compound, case, functional, remark, stable charge across the gap of In0.5Ga0.5As [e]
near-interface interstitial H atom in the Al₂O₃-on-In₀.₅Ga₀.₅As(110) stack, "8.0 Å into the In0.5Ga0.5As from interface 2, the lower (110) face of In0.5Ga0.5As against Al2O3, bonded to 1 As at charge +1, bonded to 1 Ga at charge -1", HISS, one site in one model; shallow levels aren't counted, 1